DFT results

We ran PBEsol on r2SCAN geometries on one impact of a neutral 50 eV Ar atom on amorphous Al2O3 with fluorine, reconstructed (incident along the normal, aimed at a point 0.1 Å from the highest Al atom, on a line that passes 0.84 Å from F 1.3 Å above the top and 0.10 Å from Al at the top, slab at 0 K, at the moment of the greatest force on the projectile) (remark: not checked against measurements; one trajectory, not a mean; a learned potential made the glass) and found that its P.E. w.r.t. the resting slab and a non-interacting projectile is 11.24 eV. When fcc Ir Σ9 (221)[1-10] symmetrical tilt grain boundary with Ru impurity (substituting for Ir 3.7 Å from the boundary plane, one solute atom per 0.89 nm²) is calculated with r2SCAN meta-GGA (remark: this method missed its lab check), the E_seg relative to a substitutional site in bulk Ir (negative if bound) is -0.06 eV. We ran RPBE//rev-vdW-DF2 on the reaction Mo(N(CH3)2)4(NH)* + H* → Mo(N(CH3)2)3(NH)* + HN(CH3)2* on Mo/N-terminated β-Mo2N(001) and found that its ΔE‡ from the separately adsorbed reactants is 1.13 eV. When the band of the antisymmetric Si-C stretch of CH3 bonded to Si (mixed with the rock of CH3 bonded to Si; one mode per cell) at the reacting site before the step O-SiMe3* + MgCp2 → O-Mg(C5H5)* + Si(C5H5)Me3 (earlier: SiMe3(NMe2) binds at O-H and loses NMe2 as HNMe2) on (101)-oriented alpha-cristobalite SiO2 with 4.9 Q3 Si-OH surface sites per nm² (1.6 nm² cell) is calculated with r2SCAN+rVV10 (remark: such values missed their lab check in r2SCAN+rVV10; less sure, as it couples to atoms that were held), the ω_harm is 694 cm^-1 and the harmonic frequency with H replaced by D is 558 cm^-1.